DFT results

LaMgIr2Ge2 (P-3m1) by DFT (r2SCAN) → second-order elastic constant C11 224 GPa, second-order elastic constant C12 125 GPa, second-order elastic constant C13 84.3 GPa, second-order elastic constant C33 144 GPa, second-order elastic constant C44 14.6 GPa, second-order elastic constant C14 21.9 GPa
TaO(AsO4) (P4/n) by DFT (r2SCAN) → second-order elastic constant C16 1.2 GPa
YPd6Cu (P4/mmm) by DFT (r2SCAN) → second-order elastic constant C11 181 GPa, second-order elastic constant C12 134 GPa, second-order elastic constant C13 140 GPa, second-order elastic constant C33 185 GPa, second-order elastic constant C44 72.4 GPa, second-order elastic constant C66 60.8 GPa
AgAs2O6 (C2/c) by DFT (r2SCAN) (remark: elastically unstable) → second-order elastic constant C11 82.0 GPa, second-order elastic constant C12 38.2 GPa, second-order elastic constant C13 21.6 GPa, second-order elastic constant C22 60.4 GPa, second-order elastic constant C23 19.7 GPa, second-order elastic constant C33 123 GPa
BaBiO(AsO4) (P-1) by DFT (r2SCAN) → second-order elastic constant C45 8.4 GPa, second-order elastic constant C46 -0.3 GPa, second-order elastic constant C56 7.6 GPa
MgRhAl5 (P4/mmm) by DFT (r2SCAN) → second-order elastic constant C11 186 GPa, second-order elastic constant C12 39.7 GPa, second-order elastic constant C13 79.6 GPa, second-order elastic constant C33 119 GPa, second-order elastic constant C44 60.3 GPa, second-order elastic constant C66 21.1 GPa
CaSc2MoO6 (P1) by r2SCAN+U → second-order elastic constant C44 73.5 GPa, second-order elastic constant C55 71.0 GPa, second-order elastic constant C66 73.8 GPa, second-order elastic constant C14 -4.5 GPa, second-order elastic constant C15 7.1 GPa, second-order elastic constant C16 -10.0 GPa
Y7Al2Te2 (Imm2) by DFT (r2SCAN) → second-order elastic constant C44 27.9 GPa, second-order elastic constant C55 44.5 GPa, second-order elastic constant C66 47.9 GPa
BaIrCuGa (R3m) by DFT (r2SCAN) → second-order elastic constant C11 145 GPa, second-order elastic constant C12 82.7 GPa, second-order elastic constant C13 29.3 GPa, second-order elastic constant C33 104 GPa, second-order elastic constant C44 11.4 GPa, second-order elastic constant C14 0.5 GPa
Sr3Sn5 (Cmcm) by DFT (r2SCAN) → second-order elastic constant C44 16.1 GPa, second-order elastic constant C55 19.7 GPa, second-order elastic constant C66 21.2 GPa
Pd2ScF8 (C2/m) by DFT (r2SCAN) → second-order elastic constant C11 124 GPa, second-order elastic constant C12 33.1 GPa, second-order elastic constant C13 25.8 GPa, second-order elastic constant C22 158 GPa, second-order elastic constant C23 20.4 GPa, second-order elastic constant C33 76.1 GPa
K2Cu2ThS4 (C2/m) by DFT (r2SCAN) → second-order elastic constant C11 103 GPa, second-order elastic constant C12 15.7 GPa, second-order elastic constant C13 21.6 GPa, second-order elastic constant C22 99.1 GPa, second-order elastic constant C23 20.3 GPa, second-order elastic constant C33 63.9 GPa
C8H8Br2N2O3 (Cc) by r2SCAN+rVV10 → second-order elastic constant C11 22.3 GPa, second-order elastic constant C12 12.6 GPa, second-order elastic constant C13 9.0 GPa, second-order elastic constant C22 35.7 GPa, second-order elastic constant C23 10.5 GPa, second-order elastic constant C33 19.3 GPa
V2O3F2 (P-1) by r2SCAN+U → second-order elastic constant C45 1.8 GPa, second-order elastic constant C46 -9.9 GPa, second-order elastic constant C56 6.4 GPa
Mg3MnN4 (Pmn21) by DFT (r2SCAN) → second-order elastic constant C11 209 GPa, second-order elastic constant C12 107 GPa, second-order elastic constant C13 99.7 GPa, second-order elastic constant C22 219 GPa, second-order elastic constant C23 95.6 GPa, second-order elastic constant C33 178 GPa
BaYCuS3 (P21/m) by DFT (r2SCAN) → second-order elastic constant C44 30.1 GPa, second-order elastic constant C55 28.4 GPa, second-order elastic constant C66 41.5 GPa, second-order elastic constant C15 -4.2 GPa, second-order elastic constant C25 -2.2 GPa, second-order elastic constant C35 2.2 GPa
cesium ferrate (Pnma) by r2SCAN+U → second-order elastic constant C11 40.4 GPa, second-order elastic constant C12 18.8 GPa, second-order elastic constant C13 18.2 GPa, second-order elastic constant C22 44.1 GPa, second-order elastic constant C23 17.7 GPa, second-order elastic constant C33 40.5 GPa
Ir2O5 (C2/c) by DFT (r2SCAN) → second-order elastic constant C46 -13.0 GPa
SrGeP2 (I-42d) by DFT (r2SCAN) → second-order elastic constant C11 127 GPa, second-order elastic constant C12 50.8 GPa, second-order elastic constant C13 34.1 GPa, second-order elastic constant C33 49.1 GPa, second-order elastic constant C44 21.3 GPa, second-order elastic constant C66 0.6 GPa
In2Rh2O7 (Fd-3m) by DFT (r2SCAN) → second-order elastic constant C11 358 GPa, second-order elastic constant C12 144 GPa, second-order elastic constant C44 62.9 GPa
YCo2GeP (I4mm) by DFT (r2SCAN) → second-order elastic constant C11 268 GPa, second-order elastic constant C12 63.3 GPa, second-order elastic constant C13 97.9 GPa, second-order elastic constant C33 225 GPa, second-order elastic constant C44 100 GPa, second-order elastic constant C66 83.8 GPa
Tutton salt Rb2Mg(SO4)2·6H2O by DFT (r2SCAN) → second-order elastic constant C11 38.2 GPa, second-order elastic constant C12 20.1 GPa, second-order elastic constant C13 22.6 GPa, second-order elastic constant C22 45.2 GPa, second-order elastic constant C23 14.6 GPa, second-order elastic constant C33 42.4 GPa
C22H20F4I2N4O2 (P-1) by r2SCAN+rVV10 → second-order elastic constant C44 8.2 GPa, second-order elastic constant C55 7.5 GPa, second-order elastic constant C66 14.5 GPa, second-order elastic constant C14 -4.7 GPa, second-order elastic constant C15 -4.2 GPa, second-order elastic constant C16 6.3 GPa
BaCuCoF6 (C2) by r2SCAN+U → second-order elastic constant C44 27.8 GPa, second-order elastic constant C55 31.0 GPa, second-order elastic constant C66 9.0 GPa, second-order elastic constant C15 11.5 GPa, second-order elastic constant C25 -15.8 GPa, second-order elastic constant C35 4.0 GPa